- amorphous InGaZnO₄ cooled from the melt at 270 K/ps, O atom (neighbours Ga at 1.99 Å (which has 5 O), In at 2.06 Å (4 O), In at 2.07 Å (5 O); 3.16 Å from the defect) at an O vacancy (charge 0; the missing O was bonded to 2 In, 1 Ga and 1 Zn; nearest metals Zn at 1.8 Å, In at 1.9 Å, In at 2.7 Å, Ga at 3.3 Å and Ga at 3.5 Å), convolved with a 1 eV broadening function, energies calibrated on the observed peak of ZnO: r²SCAN with half a core hole (remark: such values missed their lab check; a learned potential made the glass; includes a lasting rearrangement of the glass) E_onset (O K-edge, σ = 0.25 Mb) 531.25 eV, O K-edge XAS centroid (528–548 eV) 538.56 eV, oxygen K-edge absorption peak energy (1st of 3 peaks) 533.1 eV, O K-edge photoabsorption peak location (no. 2 of 3) 534.9 eV, photon energy at the 3rd of 3 O K-edge absorption maxima 540.2 eV